DFT results

r2SCAN meta-GGA run on InBN2 (P-4m2, #115) (remark: doubtful: it includes the strain energy of another functional's geometry) finished: mixing energy relative to BN and InN in the F-43m structure = 639.9 meV per atom